DFT results

| crystal | space group | system | theory | remark | result |
|---|---|---|---|---|---|
| reaction NiCp(NO)* → Ni(cyclo[CCHCHCHCH])(NO)* + H* on Al/Ni-terminated NiAl(110) precovered with 22.4 Ni per nm² | - | 0.94 nm² surface supercell | r2SCAN+rVV10//rev-vdW-DF2 | the same calculation in rev-vdW-DF2 missed its lab check on clean surfaces' barriers; the surface itself rearranges; may include the slab's own magnetism; the layer rearranges into a higher form than its reference, and a lower one may exist; an adsorbed state may be short-lived | activation barrier from the adsorbed reactant 0.95 eV |
| Ga-Zn-O in the amorphous phase (Ga:Zn at. ratio 2:1) | - | O atom (neighbours Ga at 1.85 Å (which has 4 O), Zn at 1.87 Å (4 O), Zn at 1.95 Å (4 O); 3.83 Å from the defect) at an O vacancy with one H 4.1 Å away (charge -1; as H on metal; the missing O was bonded to 2 Ga and 1 Zn; the metals nearest to the vacant site are Zn at 1.3 Å, Ga at 1.4 Å, Ga at 2.5 Å, Ga at 3.3 Å and Ga at 3.7 Å) | LAK ΔSCF on r2SCAN geometries | not checked against measurements; a learned potential made the glass; metals trap two of the electrons; includes a lasting rearrangement of the glass; without the cell's charged background, about 0.2 eV higher per unit of positive charge | core-level O 1s binding-energy shift (relative to its element's mean in the defect-free film) -0.90 eV |
| ordered In0.5Al0.5P | P-4m2, No. 115 | Se replacing P, each chemical potential set to the energy per atom of the pure element | r2SCAN with HSE06 band edges | not checked against measurements | formation energy with Fermi level in mid gap -0.29 eV; most stable charge with Fermi level in mid gap 1 e |
| HfSSe/HfS2 van der Waals bilayer in AbC AbC stacking, upper HfSSe layer with Se facing HfS2, S facing vacuum and Hf in between | - | sites labeled bottom to top, uppercase for anions and lowercase for cations, strained to the same lattice parameter | rev-vdW-DF2 with spin-orbit coupling | not checked against measurements | valence band maximum relative to the vacuum above (at Γ) -5.718 eV; share of the valence band maximum on layer 1 from the bottom 0.00 %; share of the valence band maximum on layer 2 from the bottom 100 %; conduction band minimum relative to the vacuum above (at M) -5.342 eV; share of the conduction band minimum on layer 1 from the bottom 89 %; share of the conduction band minimum on layer 2 from the bottom 11 % |
| Ir(111) with a quarter monolayer of O adsorbed at fcc hollows in a (2×2) pattern | - | C atom (bonded to 3 H and C) of intact adsorbed (1,5-cyclooctadiene)(ethylcyclopentadienyl)iridium, adsorbed at a surface density of 0.98 × 10¹⁴ per cm² | r2SCAN ΔSCF on r2SCAN+rVV10 geometries | not checked against measurements | initial-state part of the C 1s shift (relative to C bonded to 3 H and C in gaseous Ir(EtCp)(cod), after adding the adsorbate-free surface's work function) 1.63 eV |
| W(CO)6 on clean InP(110) | - | associative (non-dissociative) adsorption at 0.68 nm⁻² | r2SCAN+rVV10 | this method missed its lab check | adsorption energy (negative if bound) -0.66 eV |
| clean GaAs(110), strained by +3.0% in its plane | - | neutral Si atom on Ga's site, 1.44 nm² cell | r2SCAN+rVV10 | includes a rearrangement of the surface | mean length of the Si atom's bonds to the host (in the third atomic layer) 2.42 Å |
| bilayer of GaSe-type GaInTe2 (Te-In-Ga-Te from the bottom) on GaSe-type GaInTe2 (Te-Ga-In-Te from the bottom) in AbbA BccB stacking | - | atomic planes listed from the bottom, A/B/C for anions and a/b/c for cations | rev-vdW-DF2 | not checked against measurements; sensitive to the choice of valence shells | interlayer spacing between the facing atomic planes 3.294 Å |